We ran r²SCAN+rVV10 on a (10-10) slab of Pb3CdS2Se2 in R-3m (d_slab = 3.6 Å) and found that its valence band maximum below the vacuum level is 4.48 eV.

We ran WC on a (11-20) slab of scandium monoantimonide in P6_3/mmc (d_slab = 4.1 Å) and found that its valence band maximum below the vacuum level is 5.46 eV.

We ran r²SCAN+rVV10 on the (110) surface of HgPb2Br4 in C2/m (12.7 Å film) and found that its valence band maximum below the vacuum level is 5.94 eV.

When Al substituting for Ge in a sheet of GeS (1 in 16) is calculated with DFT-PBEsol (remark: doubtful), the valence band maximum below the vacuum level is 4.67 eV.

When the (100) surface of Hg2ZnSTe2 in I-4m2 (6.5 Å film) is calculated with r²SCAN+D3(BJ)-ATM, the valence band maximum below the vacuum level is 5.17 eV.

We ran HSE06+D3 on a 2D slab of ordered Hf0.8Zr0.2Se2 in C2/m (2L) and found that its valence band maximum below the vacuum level is 6.10 eV.

When a (010) slab of BaCF in C2/m (d_slab = 6.5 Å) is calculated with PBEsol+D3, the valence band maximum below the vacuum level is 3.56 eV.

We ran SG4 on a (11-20) slab of AlB3As4 in R3m (d_slab = 8.7 Å) and found that its valence band maximum below the vacuum level is 4.84 eV.

When a (100) film of CsBi2F7 (about 7 Å thick (on the ordered crystal's own axes)) is calculated with DFT-PBEsol, the valence band maximum below the vacuum level is 6.58 eV.

We ran r²SCAN+rVV10 on a (100) slab of ordered InAs0.2Sb0.8 in Imm2 (d_slab = 9.1 Å) and found that its valence band maximum below the vacuum level is 4.87 eV.

When a slab cut parallel to the (100) plane of Rb2PBr5 (slab thickness of about 12 Å, indexed in the ordered cell, Br atoms nearest the surface replaced with I) is calculated with DFT-r2SCAN, the valence band maximum below the vacuum level is 5.86 eV.

We ran HISS on the (010) surface of CaP4 in P21/c (12.9 Å film) and found that its valence band maximum below the vacuum level is 5.03 eV.

We ran HSE12 on a (110) slab of Rb3TaSe2Po2 in Fmm2 (d_slab = 17.0 Å) and found that its valence band maximum below the vacuum level is 5.29 eV.

We ran HISS on a sheet of MgMoO4 in C2/c (2 layers) and found that its valence band maximum below the vacuum level is 9.95 eV.

When a (100) slab of Ba4SnF10 in I4/m (d_slab = 9.6 Å) is calculated with DFT-PBEsol, the valence band maximum below the vacuum level is 3.95 eV.

When a sheet of CuSO4 is calculated with DFT-HSE06, the valence band maximum below the vacuum level is 9.07 eV.

We ran DFT-r2SCAN on a (110) slab of YMoN3 in P2_1/m (d_slab = 8.9 Å) and found that its valence band maximum below the vacuum level is 5.55 eV.

We ran HISS on a (11-20) slab of MgZn2N2 in P-3m1 (d_slab = 5.0 Å) and found that its valence band maximum below the vacuum level is 5.53 eV.

We ran r²SCAN+D3(BJ) on a 2D slab of diantimony trisulfide in P2_1/c (2L) and found that its valence band maximum below the vacuum level is 5.91 eV.

When a 2D slab of ordered SnS0.5Se1.5 in R-3m (2L) is calculated with r²SCAN+D3(BJ), the valence band maximum below the vacuum level is 6.42 eV.

We ran DFT-HSE06 on the (100) surface of In2Al3P2As3 in Imm2 (4.1 Å film) and found that its valence band maximum below the vacuum level is 5.67 eV.

We ran r²SCAN+D3(BJ)-ATM on a 2D slab of Sn2WMo2S10 in Cm (2L) and found that its valence band maximum below the vacuum level is 5.92 eV.

When a slab cut parallel to the (0001) plane of trimagnesium dibismuthide (~14 Å thick) is calculated with DFT-PBEsol, the valence band maximum below the vacuum level is 5.06 eV.

When the (11-20) surface of Al4PAs3 in P3m1 (6.0 Å film) is calculated with SCAN+rVV10, the valence band maximum below the vacuum level is 5.79 eV.

We ran DFT-PBEsol on the (11-20) surface of SrAlSiH in P3m1 (12.6 Å film) and found that its valence band maximum below the vacuum level is 4.12 eV.

We ran MS0 on a 2D slab of PbMn2I6 in C2/m (2L) and found that its valence band maximum below the vacuum level is 6.05 eV.

We ran DFT-PBEsol on a sheet of ScTaO4 in P2/m (2 layers) and found that its valence band maximum below the vacuum level is 8.16 eV.

When a 2D slab of vanadium(IV) sulfide in Cmce (4L) is calculated with mBEEF (remark: doubtful), the valence band maximum below the vacuum level is 6.01 eV.

When a (100) slab of K2CdCl4 in C2/m (d_slab = 22.9 Å) is calculated with DFT-HSE06, the valence band maximum below the vacuum level is 6.97 eV.

We ran DFT-HSE06 on a (11-20) slab of ordered Cd0.8Zn0.2S0.2Se0.8 in R3m (d_slab = 8.4 Å) and found that its valence band maximum below the vacuum level is 6.34 eV.

We ran TASK on the (010) surface of InAlTe3 in Cc (19.3 Å film) and found that its valence band maximum below the vacuum level is 5.30 eV.

When a (11-20) slab of CaZnSbH in R-3m (d_slab = 8.6 Å) is calculated with optB88-vdW, the valence band maximum below the vacuum level is 4.29 eV.